Simulation summary

## BaAu2AlGa [Pmm2, no. 25], 1:1 superlattice
DFT-HSE06 results
average DOS within approximately ±0.4 eV of the Fermi level: 0.465 states/eV per atom

## Cr2CN [P-6m2, no. 187], 1:1 superlattice
r2SCAN-L results
average DOS within approximately ±0.4 eV of the Fermi level: 0.542 states/eV per atom

## VMoWSi3C6 [P3m1, no. 156], 2:2 superlattice
DFT-PBEsol results
average DOS within approximately ±0.4 eV of the Fermi level: 0.429 states/eV per atom

## RhAuCd4 [P4/mmm, no. 123]
r2SCAN+SOC results
average DOS within approximately ±0.4 eV of the Fermi level: 0.335 states/eV per atom

## HfTaTeSSe2 [Pm], 1 + 1 superlattice
DFT-HSE06 results
average DOS within approximately ±0.4 eV of the Fermi level: 0.361 states/eV per atom

## Nb5RuSiGe [Pmm2, no. 25], 1:1 superlattice
DFT-r2SCAN results
average DOS within approximately ±0.4 eV of the Fermi level: 0.493 states/eV per atom

## Fe3AlSi2 [P4/mmm, no. 123]
DFT-r2SCAN results
average DOS within approximately ±0.4 eV of the Fermi level: 0.593 states/eV per atom

## Ir2NiPtCu6 [Pm]
DFT-PBEsol results
average DOS within approximately ±0.4 eV of the Fermi level: 0.734 states/eV per atom

## HfRuGe [P-6m2, no. 187]
optB88-vdW results
average DOS within approximately ±0.4 eV of the Fermi level: 0.691 states/eV per atom

## Ga2AsSb [R-3m]
DFT-HSE06 results
average DOS within approximately ±0.4 eV of the Fermi level: 0.376 states/eV per atom

## Hf2TaWSi2 [Pmn2_1, no. 31], 2:2 superlattice
r2SCAN+rVV10 results
average DOS within approximately ±0.4 eV of the Fermi level: 0.237 states/eV per atom

## Ta2MoFe [P4/mmm, no. 123]
HSE12s results
average DOS within approximately ±0.4 eV of the Fermi level: 0.640 states/eV per atom
spin polarisation near the Fermi level: 2.47 %
largest local spin magnetic moment μ_spin: 2.905 μB

## TiRh4ZnCdAl [P4/mmm], 3 + 3 superlattice
DFT-r2SCAN results
average DOS within approximately ±0.4 eV of the Fermi level: 0.260 states/eV per atom

## TiNb2 [Cmcm, no. 63]
optB86b-vdW results
average DOS within approximately ±0.4 eV of the Fermi level: 1.495 states/eV per atom

## Co4Fe2AlGa [P4/mmm, no. 123], 1:1 superlattice
DFT (LDA) results
average DOS within approximately ±0.4 eV of the Fermi level: 0.653 states/eV per atom
spin polarisation near the Fermi level: -32.99 %
Voigt–Reuss–Hill shear modulus: 106.5 GPa
Young's modulus E in the Hill approximation: 276.9 GPa
largest local spin magnetic moment μ_spin: 2.676 μB
magnetocrystalline anisotropy K per atom (K > 0 for an easy axis): 0.002 meV atom⁻¹

## AgAuF4 [Pmmm, no. 47], 1:1 superlattice
DFT-r2SCAN results
average DOS within approximately ±0.4 eV of the Fermi level: 0.419 states/eV per atom

## Sc2Ti2GaGe [P4mm, no. 99], 1:1 superlattice
DFT-PBEsol results
average DOS within approximately ±0.4 eV of the Fermi level: 1.000 states/eV per atom
spin polarisation near the Fermi level: -2.43 %
largest local spin magnetic moment μ_spin: 0.172 μB

## BaPtInGe2 [I4mm, no. 107]
MS2 results
average DOS within approximately ±0.4 eV of the Fermi level: 0.348 states/eV per atom

## alpha-Ta2C [P-3m1]
r2SCAN+SOC results
average DOS within approximately ±0.4 eV of the Fermi level: 0.220 states/eV per atom

## InSnBi [P3m1, no. 156]
DFT-HSE06 results
average DOS within approximately ±0.4 eV of the Fermi level: 0.466 states/eV per atom

## rutile WO2
DFT-PBEsol results
average DOS within approximately ±0.4 eV of the Fermi level: 0.302 states/eV per atom
Voigt–Reuss–Hill shear modulus: 155.8 GPa
Young's modulus E in the Hill approximation: 400.9 GPa
stiffness matrix element C11: 454.5 GPa
stiffness matrix element C12: 346.7 GPa
stiffness matrix element C13: 172.9 GPa

## Ba2PtAu [R3m, no. 160]
r2SCAN+SOC results
average DOS within approximately ±0.4 eV of the Fermi level: 0.679 states/eV per atom

## L21 TiFe2Al
DFT-PBEsol results
average DOS within approximately ±0.4 eV of the Fermi level: 0.944 states/eV per atom
spin polarisation near the Fermi level: -49.85 %
largest local spin magnetic moment μ_spin: 0.572 μB

## Hf4RuRh3 [Amm2, no. 38]
MS0 results
average DOS within approximately ±0.4 eV of the Fermi level: 0.413 states/eV per atom

## MoWCoNi [P4/nmm, no. 129], 1:1 superlattice
DFT-r2SCAN results
average DOS within approximately ±0.4 eV of the Fermi level: 0.663 states/eV per atom
spin polarisation near the Fermi level: 25.10 %
largest local spin magnetic moment μ_spin: 1.292 μB

## ZrNbMo2Ge2 [Pmn21]
DFT-PBEsol results
average DOS within approximately ±0.4 eV of the Fermi level: 0.624 states/eV per atom

## InSb [P4/nmm, no. 129]
DFT-PBEsol results
average DOS within approximately ±0.4 eV of the Fermi level: 0.353 states/eV per atom

## ordered Al0.5Ga0.5 [Amm2, no. 38], 1:1 superlattice
WC results
average DOS within approximately ±0.4 eV of the Fermi level: 0.396 states/eV per atom

## Sn2Zn2TeSSe2 [P3m1, no. 156], 2:2 superlattice
rev-vdW-DF2 results
average DOS within approximately ±0.4 eV of the Fermi level: 0.112 states/eV per atom

## TiTaCN [C2/m, no. 12]
DFT-HSE06 results
average DOS within approximately ±0.4 eV of the Fermi level: 0.295 states/eV per atom

## CoAgPtNiAl4 [Pmm2], 2 + 2 superlattice
DFT-HSE06 results
average DOS within approximately ±0.4 eV of the Fermi level: 0.238 states/eV per atom

## MgCoPtIn [P4/mmm, no. 123], 1:1 superlattice
DFT-PBEsol results
average DOS within approximately ±0.4 eV of the Fermi level: 0.720 states/eV per atom